Calculated properties

Q: What does r²SCAN+SOC give for tetragonal AsTe3Y4 in I4/mmm (remark: doubtful: it includes the strain energy of another functional's geometry)?
A: The energy of formation is -1.62 eV per atom.

Q: What does r²SCAN give for bismuth on the sulfur site (Bi_{S}) (next to 1 Co and 3 Cr) in cubic CoCr4GaS8 in F-43m (site fraction 1/32)?
A: The lattice constant a is 10.01 Å, the mean distance from the doped site to its 4 nearest neighbours is 2.646 Å and the change in volume per atom is 2.265 %.

Task: estimate the r²SCAN result for iodine on the sulfur site (I_{S}) (site 1 of 3) in wurtzite-stannite Cu2GeS4Zn in Pmn2_1 (site fraction 1/16).
Answer: net spin moment of the cell 1 μB and largest spin moment on one atom 0.179 μB

Q: What does HSE12 give for a nanosheet of monoclinic Mo4S4Se6W in Cm (layer count 2)?
A: The computed band gap is 1.78 eV.

Task: estimate the r²SCAN+D3(BJ)-ATM result for sodium on the zirconium site (Na_{Zr}) (site 1 of 3) in monoclinic C5NbZr5 in C2/m (site fraction 1/15).
Answer: density of states within about 0.4 eV of the Fermi level 0.294 states/eV per atom

Task: estimate the r²SCAN result for La3Pt4Ge2 in C2/m.
Answer: density of states within about 0.4 eV of the Fermi level 0.630 states/eV per atom

Task: estimate the GAM result for orthorhombic B2Ru(100) in Pmmn (slab thickness = 18.5 Å) (remark: doubtful: it includes the strain energy of another functional's geometry).
Answer: surface energy 2.73 J/m²

Q: What does MACE-MPA-0 (machine-learned potential) give for hexagonal CoPt2 in P-62m?
A: The volume is 14.3 Å³ per atom.

Q: What does r²SCAN give for tetragonal Pr2S2Te in I4/mmm?
A: The largest spin moment on one atom is 1.891 μB.

Q: What does v2-sregTM give for tetragonal Bi2Hf2PdRu in I-42d?
A: The hole mass (harmonic mean over directions) is 0.317 m_e.

Q: What does optB88-vdW give for molybdenum on the titanium site (Mo_{Ti}) (next to 8 Al and 4 Ti) in tetragonal Al2InTi3 in P4/mmm (site fraction 1/12)?
A: The density of states within about 0.4 eV of the Fermi level is 0.811 states/eV per atom.

Task: estimate the optB88-vdW result for neutral hydrogen at an interstitial site (H_{i}) in hexagonal Hf2Sb3Zr3 in P6_3/mcm (pure-element reservoirs, 32-atom supercell) (remark: doubtful: it includes the strain energy of another functional's geometry).
Answer: defect formation energy -0.96 eV

Q: What does GGA-PBEsol give for a (100) film of Ti2In5 (about 10 Å thick, with Cd for the outermost In)?
A: The mean distance to the nearest neighbour is 2.889 Å, the height between the outermost atoms is 9.195 Å and the distance from a replaced site to the nearest atom of the rest of the film is 2.836 Å.

Task: estimate the optB88-vdW result for monoclinic AlGaIr2MgNiZr3 in Pm.
Answer: density of states within about 0.4 eV of the Fermi level 0.594 states/eV per atom

Q: What does GGA-PBEsol give for tetragonal BiCa2OSbSr2 in I4mm?
A: The mean electron mass is 0.16 electron masses.

Q: What does HISS give for a (001)-oriented film of CsGaHg2Se4 (about 9 Å thick, orientation given in the ordered crystal's axes, with cadmium in place of the outermost mercury)?
A: The electron affinity is 3.46 eV.

Q: What does HSE12 give for orthorhombic Cd3HgS4 in Amm2?
A: The volume is 25.5 Å³ per atom.

Task: estimate the HSE result for orthorhombic Hg2MgSSe2(010) in Cmc2_1 (slab thickness = 3.6 Å).
Answer: ionization potential 6.08 eV

Q: What does HISS give for tetragonal PdSc2Zr(110) in P4/mmm (slab thickness = 11.6 Å)?
A: The density of states within about 0.2 eV of the Fermi level is 0.848 states/eV per atom.

Task: estimate the MACE-MPA-0 (machine-learned potential) result for antimony on the molybdenum site (Sb_{Mo}) (8-fold site) in a sheet of MoSTe (site fraction 1/12).
Answer: substitution energy 3.18 eV

Q: What does r²SCAN give for orthorhombic MoNbW2 in Immm?
A: The volume is 16.3 Å³ per atom.

Task: estimate the r²SCAN result for orthorhombic InS2Se2Ta2(100) in Imm2 (slab thickness = 6.8 Å) (remark: doubtful: the gap is so narrow that the bands may be crossed or inverted).
Answer: computed band gap 0.04 eV

Task: estimate the PET-MAD-S 1.6 (machine-learned potential) result for monoclinic Cd5SSe2Te2(010) in Cm (slab thickness = 6.6 Å).
Answer: surface energy 0.36 J/m²

Task: estimate the GGA-PBEsol result for tetragonal AuInTe2 in I-42m.
Answer: computed smallest direct gap 1.147 eV